First-principles data

According to r2SCAN, CoRu3 (#164) (remark: the magnetic order is undecided) has a magnetic moment of 0.4 μB per atom.
At the r2SCAN level, Cs3KLiInSn3 (#9) shows a magnetic moment of 0.0 μB per atom.
At the r²SCAN+rVV10 level, AlSnAsO4 (#160) shows a magnetic moment of 0.0 μB per atom.
At the r2SCAN level, VAsO5 (#5) shows a magnetic moment of 0.0 μB per atom.
At the r²SCAN+rVV10 level, InAlSe2 (#122) shows a magnetic moment of 0.0 μB per atom.
According to r²SCAN+rVV10, Mg2Cr2S5 (#26) (remark: the magnetic order is undecided) has a magnetic moment of 0.7 μB per atom.
At the r²SCAN+rVV10 level, Y2C3Sb (#12) shows a magnetic moment of 0.0 μB per atom.
At the r²SCAN+U level, SrFeSi2O6 (#15) shows a magnetic moment of 0.0 μB per atom.
At the r2SCAN level, Th2ReOs7B8 (P1) shows a magnetic moment of 0.0 μB per atom.
According to r2SCAN, PdCuC (#1) has a magnetic moment of 0.0 μB per atom.
At the r²SCAN+rVV10 level, NiSi2S5 (#24) shows a magnetic moment of 0.0 μB per atom.
According to r2SCAN, ZrB3 (#162) has a magnetic moment of 0.0 μB per atom.
According to HSE06, FeSc2TaS6 (#162) has a magnetic moment of 0.3 μB per atom.
At the r2SCAN level, SrSn2Se5 (#193) (remark: the magnetic order is undecided) shows a magnetic moment of 0.0 μB per atom.
At the r2SCAN level, CuIn2GeO6 (#61) shows a magnetic moment of 0.0 μB per atom.
At the r²SCAN+rVV10 level, CaAg2 (#74) shows a magnetic moment of 0.0 μB per atom.
According to r2SCAN, LiLa3HfTiO9 (#1) has a magnetic moment of 0.0 μB per atom.
According to r²SCAN+rVV10, Co3TiS5 (#8) has a magnetic moment of 0.0 μB per atom.
At the r2SCAN level, Sc7Si3 (R-3) (remark: the magnetic order is undecided) shows a magnetic moment of 0.2 μB per atom.
According to r²SCAN+U, Al3CrO6 (#146) has a magnetic moment of 0.0 μB per atom.
According to r²SCAN+U, Ti6VTc3O20 (I41md) has a magnetic moment of 0.0 μB per atom.
At the r2SCAN level, Zn3MoO6 (#1) shows a magnetic moment of 0.0 μB per atom.
At the r²SCAN+rVV10 level, K2CuBi (Cmcm) shows a magnetic moment of 0.0 μB per atom.
At the r2SCAN level, Sc3HfH8 (#166) shows a magnetic moment of 0.0 μB per atom.
At the HSEsol level, K3Na(SeS)(CO3) (P3) shows a magnetic moment of 0.0 μB per atom.
At the r2SCAN level, LiHfNiAl (#216) shows a magnetic moment of 0.0 μB per atom.
According to r²SCAN+U, CrF3 (I4/mcm) has a magnetic moment of 0.0 μB per atom.
At the r²SCAN+rVV10 level, Cu5TeS4 (#160) shows a magnetic moment of 0.0 μB per atom.
According to PBEsol, Na2Cd2OTe2 (#139) has a magnetic moment of 0.0 μB per atom.
At the r²SCAN+U level, BaLaCoRuO6 (#2) shows a magnetic moment of 0.0 μB per atom.
At the r²SCAN+U+rVV10 level, WMoO2Cl4 (#12) shows a magnetic moment of 0.0 μB per atom.
According to r2SCAN, LiAgSn2F10·2H2O (#1) has a magnetic moment of 0.0 μB per atom.